First-principles data

We ran rev-vdW-DF2 on the reaction NH* + O* → OH* + N* on Mo(321) (remark: this method missed its lab check) and found that its E_a relative to separately adsorbed reactants is 0.89 eV.